DFT results

crystal, system, method, remark, result
the gas-phase dissociative ionization e⁻ + GaH3(OH2) → GaH2(OH2) + H⁺ + 2 e⁻, -, B2GP-PLYP-D3(BJ)//ωB97X-D3(BJ), not checked against measurements, thermodynamic threshold energy at 0 K 17.02 eV
a single Ir adatom on Ir(111) with Ta in a quarter of its top layer, -, r2SCAN+rVV10, not checked against measurements; the program warned about an electronic state; the added element's arrangement is assumed, "surface migration energy by the hopping mechanism, easiest direction 0.601 eV"
gaseous TaS⁺, "triplet, cation of: tantalum monosulfide", ωB97X-D3(BJ), a ground state's spin is unsure, zero-point vibrational energy 0.039 eV; ωe 627 cm⁻¹
amorphous indium gallium zinc oxide with an atomic ratio of In:Ga:Zn = 2:1:2, "O atom (bonded to 1 In, 2 Ga and 1 Zn; 3.74 Å from the defect) at an O vacancy (charge +2; the missing O was bonded to 2 In, 1 Ga and 1 Zn; nearest metals Ga at 2.1 Å, Zn at 2.4 Å, In at 2.4 Å, In at 2.6 Å and Ga at 3.2 Å)", LAK on r2SCAN geometries, such values missed their lab check; a learned potential made the glass, nuclear quadrupole coupling constant C_Q of ¹⁷O -2.37 MHz
cyclo[CCCHCHCH] adsorbed on Al/Sc-terminated Al3Sc(111) precovered with 13.8 Al per nm², 1.16 nm² cell, rev-vdW-DF2, the surface itself rearranges; an adsorbed state may be short-lived, "d_min(C–Al), adsorbate C to surface Al 2.00 angstrom; max. C-C bond length (adsorbate) 1.46 angstrom; C–H bond length in the adsorbate 1.09 angstrom"
amorphous In2O3, "In atom (bonded to 5 O; to 6 O without the defect; 2.54 Å from the defect) at an O vacancy (charge +2; the missing O was bonded to 4 In; nearest metals In at 2.3 Å, In at 2.5 Å, In at 2.5 Å, In at 2.6 Å and In at 3.1 Å)", r2SCAN, "such values missed their lab check, which had only other elements; a learned potential made the glass", C_Q (e²qQ/h) of ¹¹⁵In 211 MHz; asymmetry ηQ of the quadrupole coupling tensor 0.31
"hydroxylated monoclinic ZrO2(-111), with 4.5 bridging OH per nm², carrying the product of O-H* + MoO2Cl2 → O-MoO2Cl* + HCl", "reaction MoO2Cl* + H2 → MoHO2* + HCl, 1.33 nm² supercell, gas pressure 10 Pa", transition-state theory on optB88-vdW//r2SCAN+rVV10, not checked against measurements; the precursor's own reaction is doubtful, "log₁₀ of the net reaction rate per surface site (s⁻¹) at 150 °C, side reactions ignored -16.6; log₁₀ of the net reaction rate per surface site (s⁻¹) at 250 °C, side reactions ignored -12.9; log₁₀ of the net reaction rate per surface site (s⁻¹) at 350 °C, side reactions ignored -10.4; log₁₀ of the net reaction rate per surface site (s⁻¹) at 450 °C, side reactions ignored -8.6"
amorphous In-Ga oxide (In:Ga = 3:1), "In atom (neighbours O at 2.06, 2.11, 2.18, 2.26, 2.31 and 2.57 Å; nearest metal In at 3.08 Å; 4.98 Å from the defect) at an O vacancy (charge +1; the missing O was bonded to 1 In and 2 Ga; nearest metals Ga at 1.7 Å, Ga at 2.2 Å, In at 2.2 Å, In at 3.2 Å and Ga at 3.2 Å)", HSE06 on r2SCAN geometries, not checked against measurements; a learned potential made the glass; this method's Ga and In couplings were 30 to 70% too small in two measured radicals; the isotropic part lacks core polarization; this form is never the stable one in HSE06, Fermi contact term for ¹¹⁵In 100 MHz; smallest-magnitude principal value of the ¹¹⁵In hyperfine tensor 98.0 MHz; ¹¹⁵In hyperfine interaction along the principal axis of second-strongest coupling 98.0 MHz; largest-magnitude eigenvalue of the In-115 hyperfine matrix 104 MHz
hydroxylated α-cristobalite SiO2(101) with 4.9 single silanols per nm², "reaction O-Sn(NMe2)3* + OH → O-Sn(NMe2)2(OH)* + NMe2 (ligand's substitution by a radical; following O-H* + Sn(NMe2)4 → O-Sn(NMe2)3* + HNMe2; the grafted Sn is bonded to one O of the surface), 1.63 nm² simulation cell", r2SCAN+rVV10, -, "r(Sn-O), bond formed, in the product geometry 1.96 angstrom"
defect-pyrochlore NaTaO3, "stress-free, space group Fd-3m", HSE06 on r2SCAN+rVV10 geometries, not checked against measurements; the defect-pyrochlore cell's phonons weren't tested, calculated E_gap 4.26 eV
amorphous indium gallium zinc oxide with an atomic ratio of In:Ga:Zn = 10:1:1, "In atom (bonded to 5 O; to 4 O without the defect; 3.19 Å from the defect) at an O vacancy holding two H (charge +2; as one H on metal and a hydroxyl; the missing O was bonded to 3 In; nearest metals In at 1.8 Å, In at 2.3 Å, In at 2.3 Å, In at 3.2 Å and In at 3.6 Å)", LAK on r2SCAN geometries, "such values missed their lab check, which had only other elements; a learned potential made the glass", C_Q (e²qQ/h) of ¹¹⁵In 200 MHz
gas-phase ion-pair formation e⁻ + AlMe2(OH2) → AlMe(OH2)⁺ + CH3⁻ + e⁻, -, r2SCAN-D4//ωB97X-D3(BJ), not checked against measurements, thermodynamic threshold energy at 0 K 8.65 eV